[optB88-vdW//rev-vdW-DF2] surface decomposition of AlHF2* to AlF2* + H* on the Al termination of NiAl(100) (remark: this method puts whole depositions too far uphill): reaction energy (each species adsorbed separately) = 0.04 eV
[optB88-vdW//rev-vdW-DF2] HCOOH(ads) → CHOH(ads) + O(ads) on MeCp-covered Rh(211) (1.7 MeCp/nm²), surface cell area 1.78 nm² (remark: not checked against measurements; the layer has a lower arrangement that the search missed): reaction energy (each species adsorbed separately) = -0.17 eV
[r2SCAN+rVV10//rev-vdW-DF2] step CH3NC(CH2)NCH2* → CH3NC(CH2)N* + CH2* on the (001) surface of η2-CuAl (b < c < a) with Al/Cu termination (remark: not checked against measurements): reaction energy (each species adsorbed separately) = -0.74 eV